Simulation summary

At the DFT (r2SCAN) level, the Nb atom at the [1-210]-axis symmetric tilt grain boundary on the (10-12) plane of hcp Ru (replacing ruthenium 1.3 Å from the grain-boundary plane, one solute atom for every 0.69 nm²) (remark: this method missed its lab check) shows a ΔE_seg (bulk Ru substitutional reference, negative = exothermic segregation) of -0.25 eV.